Sc2ZnPd in Fm-3m, No. 225
functional: PBEsol+DMFT
largest screened d-shell local moment in the paramagnetic phase: 0.010 μB
instantaneous d-shell moment (maximum over sites): 0.757 μB
m*/m_band: 1.004